First-principles data

Ta2NiTe5 (space group Cmcm)
functional: r²SCAN+rVV10
reflection dip wavelength λ_dip: 400 nm
dip reflectivity R_dip: 33 %

BaLa2Cu6 (space group P6/mmm)
functional: r²SCAN
La quadrupolar coupling magnitude: 22.4 MHz
highest nuclear quadrupole resonance frequency of lanthanum: 4.80 MHz
electric field gradient (EFG) V_zz at copper nuclei: 5.38 ×10²¹ V/m²
asymmetry parameter of the electric field gradient at Cu: 0.44
Cu quadrupolar coupling magnitude: 28.6 MHz
highest nuclear quadrupole resonance frequency of copper: 14.8 MHz

Cs2SnSb2S6 (space group P-3)
functional: r²SCAN+rVV10
electric field gradient (EFG) V_zz at cesium nuclei: -4.98 ×10²¹ V/m²
asymmetry parameter of the electric field gradient at Cs: 0.00
Cs quadrupolar coupling magnitude: 0.413 MHz
highest nuclear quadrupole resonance frequency of cesium: 0.089 MHz
electric field gradient (EFG) V_zz at tin nuclei: -1.28 ×10²¹ V/m²
asymmetry parameter of the electric field gradient at Sn: 0.00

Sc2BiSb (space group P6_3/mmc)
functional: r²SCAN+rVV10
interband ε_2 at 3 eV: 14
interband ε_2 at 5 eV: 8.1